Task: estimate the SevenNet-l3i5 (machine-learned potential) result for Ag2La2ON3 (Pm, #6).
Answer: V/N 16 Å^3/atom

Task: estimate the r2SCAN result for AcCuOTe (P4/nmm, #129) (+1% biaxial strain in the (001) plane).
Answer: V/N 22 Å^3/atom